Computed values

| formula | space group | method | result |
|---|---|---|---|
| cubic MgScPdCu | F-43m | r²SCAN | mass density 6.019 g/cm^3; mean nearest-neighbor separation 2.778 Å; cell parameter a 6.415 Å; mean distance between the palladium site and the 8 closest atoms 2.778 Å |
| monoclinic BiAlPAs | Cc | MACE-MPA-0 (machine-learned potential) | lowest q = 0 optical phonon frequency ν_opt (minus sign if imaginary) 31.00 1/cm |